DFT results

Formula, Space group, System, Theory, Remark, Result
BaZr(AsO4)2, No. 12, p-type carriers, HSE06 + spin-orbit coupling, -, thermopower S with 1e+18 carriers/cm³ at 900 K 836 μV K⁻¹; thermopower S with 1e+19 carriers/cm³ at 900 K 637 μV K⁻¹; thermopower S with 1e+20 carriers/cm³ at 900 K 439 μV K⁻¹; thermopower S with 1e+21 carriers/cm³ at 900 K 243 μV K⁻¹
CaGa4O7, No. 15, p-type carriers, HSE06 + spin-orbit coupling, -, thermopower S with 1e+18 carriers/cm³ at 600 K 720 μV K⁻¹; thermopower S with 1e+19 carriers/cm³ at 600 K 521 μV K⁻¹; thermopower S with 1e+20 carriers/cm³ at 600 K 322 μV K⁻¹; thermopower S with 1e+21 carriers/cm³ at 600 K 111 μV K⁻¹
SrBiCuSe3, P21/m, at 300 K, r²SCAN+rVV10, -, frequency below which phonons contribute 50% of κL in 100 nm grains 34 cm-1; frequency below which phonons contribute 90% of κL in 100 nm grains 107 cm-1
CaInF5, No. 15, p-type carriers, r²SCAN + spin-orbit coupling, "The holes are so heavy that they may hop rather than move in bands, which the calculation assumes", thermopower S with 1e+18 carriers/cm³ at 900 K 868 μV K⁻¹; thermopower S with 1e+19 carriers/cm³ at 900 K 670 μV K⁻¹; thermopower S with 1e+20 carriers/cm³ at 900 K 472 μV K⁻¹; thermopower S with 1e+21 carriers/cm³ at 900 K 275 μV K⁻¹
CaRh2O4, No. 227, -, r²SCAN, -, upper limit of the phonon spectrum 624 cm-1; DOS-weighted average phonon frequency ωav 373 cm-1; Debye temp. (from avg. phonon frequency) 716 K; largest gap in the vibrational density of states (VDOS) 44 cm-1; ZPVE 69.5 meV/atom; specific heat at constant volume at 298 K 0.423 kJ/(kg K)
ordered GeSe0.5S0.5, No. 26, -, r²SCAN and r²SCAN+rVV10, -, largest linear electro-optic coefficient 7.62 pm/V; (n³r)_max 305 pm/V; max. EO figure of merit n³r/εr (εr parallel to the field) 16.0 pm/V
SrMg2As2, No. 164, -, r²SCAN+rVV10 and r²SCAN, -, electron Fröhlich coupling constant 0.913; electron polaron binding energy Ep 27 meV; conduction-band polaron mass 0.47 m₀; valence-band Fröhlich constant 0.944; binding energy E_pol of a hole polaron 28 meV; polaron mass for holes 0.74 m₀
Ag2GeTe2Se, No. 36, p-type carriers, HSE06 + spin-orbit coupling, -, thermopower S with 1e+18 carriers/cm³ at 600 K 464 μV K⁻¹; thermopower S with 1e+19 carriers/cm³ at 600 K 456 μV K⁻¹; thermopower S with 1e+20 carriers/cm³ at 600 K 262 μV K⁻¹; thermopower S with 1e+21 carriers/cm³ at 600 K 81 μV K⁻¹